According to LAK on r²SCAN geometries, a Zn atom (bonded to 4 O at 1.93 to 2.04 Å) in amorphous InGaZnO_x (In/Ga/Zn molar ratio 1/3/6) (quenched sample no. 1, free of defects) (remark: such values missed their lab check; a learned potential made the glass) has a ⁶⁷Zn NMR quadrupolar coupling parameter C_Q of -15.2 MHz. According to ωB97X-D3(BJ), gaseous ScCl2(SMe)⁻ (doublet, anion of: dichloro(methanethiolato)scandium) has a zero-point energy of 1.108 eV, a lowest vibrational frequency in the harmonic approximation of 29 1/cm and a harmonic wavenumber of the highest-frequency mode of 3130 1/cm.